Computed values

compound, space group, system, theory, net magnetic moment [μB per atom]
V2Sn2S3Se5, Cm, "sheet, 1 layer", r2SCAN+D3(BJ), 0.18
BiMnSe3, P21/m, "(010) surface, 3.6 Å film", PBEsol, 0.79
Fe2Pd6Cu, Fmmm, "(010) surface, 10.9 Å film", HSE06, 0.99
Co₂Cu₃, "C2/m, no. 12", -, r²SCAN, 0.70
Ba₂Sr₂Zn, -, "slab cut parallel to the (001) plane, ca. 13 Å thick, in the ordered crystal's own setting, outermost Sr sites occupied by Eu", HSE12s, 3.10
Rb2NaCrF6, Fm-3m, "(110) surface, 5.9 Å film", r²SCAN, 0.30
MnGaSn, -, "slab cut parallel to the (001) plane, approximately 12 Å thick, with In on the outermost Sn sites", TASK, 1.23
chromium aluminum carbide, "R3̄m, no. 166", -, HSE12s, 1.36